When Ti2NbVO8 (space group P2/m) (+1.5% biaxial strain in the (001) plane, other dimensions held) is calculated with PBEsol, the density of states within about 0.4 eV of the Fermi level is 0.344 states/eV per atom, the spin polarisation near the Fermi level is 74.76 %, the largest spin moment on one atom is 1.573 μB, the energy relative to the unstrained cell is 6.150 meV/atom and the mean in-plane stress, positive in tension is 6.705 GPa.
We ran r2SCAN on Au2 V1 (space group No. 63) ((010)-plane biaxial strain: +2.4%) and found that its density of states within about 0.4 eV of the Fermi level is 0.538 states/eV per atom.
We ran r2SCAN on ZrNH (space group P42/mmc) and found that its density of states within about 0.4 eV of the Fermi level is 0.116 states/eV per atom and its energy relative to the F-43m order is 270.0 meV/atom.
We ran r2SCAN on Al6 P1 Sb5 (space group No. 47) (1.5 GPa) and found that its density of states within about 0.4 eV of the Fermi level is 0.446 states/eV per atom.
When Cd4N2Se (space group Cmcm) (on the lattice of Ca4N2Se) is calculated with LDA, the density of states within about 0.4 eV of the Fermi level is 0.169 states/eV per atom.
We ran PBEsol on ordered FeSi0.25Ge0.75 (space group No. 8) (moments aligned ferromagnetically) and found that its density of states within about 0.4 eV of the Fermi level is 0.773 states/eV per atom, its spin polarisation near the Fermi level is -32.39 % and its largest spin moment on one atom is 1.451 μB.
We ran LDA on As2 Sb2 Te3 (space group No. 6) (1.5 GPa) and found that its density of states within about 0.4 eV of the Fermi level is 0.181 states/eV per atom.
We ran r2SCAN on Te7 Y5 (space group No. 12) and found that its density of states within about 0.4 eV of the Fermi level is 0.278 states/eV per atom.
We ran HISS on Cu1 Ni2 Sc3 (space group No. 164) and found that its density of states within about 0.4 eV of the Fermi level is 0.505 states/eV per atom.
When Ta1 Ti1 W2 (space group No. 123) is calculated with optB86b-vdW, the density of states within about 0.4 eV of the Fermi level is 1.179 states/eV per atom.
When S3 Se1 Sn1 W1 (space group No. 12) is calculated with r²SCAN+D3(BJ), the density of states within about 0.4 eV of the Fermi level is 0.324 states/eV per atom.
When Al1 N2 Nb3 (space group No. 194) ((0001)-plane biaxial strain: -1%) is calculated with LDA, the density of states within about 0.4 eV of the Fermi level is 0.614 states/eV per atom.